| compound | symmetry | functional | energy of formation [eV per atom] |
|---|---|---|---|
| monoclinic LaNiF₇ | P2₁/c | r2SCAN+U | -2.86 |
| NaPdGaO4 | Imma | r²SCAN | -1.40 |
| W2(PO4)3 | R-3 | r2SCAN+U | -2.33 |
| rhombohedral La₂NiTe | R3̄m | r2SCAN+rVV10 | -0.94 |